Computed values

La₃Li₃Bi₄ (I4̄3d)
functional: DFT-PBEsol
calculated band gap: 0.37 eV